DFT results

According to LDA+U, AgZnCdGaTe4 (Pm) has a mixing enthalpy with respect to Pm AgCd2GaTe4 and Pm AgZn2GaTe4 of -1.368 meV atom⁻¹.